Computed values

half-Heusler VNiSb, double counting: fixed, kelvin: 600 | PBEsol+DMFT at 600 K with a fixed double counting, paramagnetic | paramagnetic DMFT band gap 0.0 eV | DMFT mass enhancement 1/Z 3.4 | DMFT Sommerfeld coefficient per mole of formula units 105.3 mJ/(mol K²) | max. long-lived local moment m$_z$ (DMFT, PM phase) 2.1 Bohr magnetons | largest equal-time local moment along one axis in DMFT 2.69 Bohr magnetons
Ga2SbAs in I-42d | HSE06 | calculated bandgap energy 1.07 eV; vs measured: GaAs0.5Sb0.5 (alloy, F-43m): band gap 0.81 eV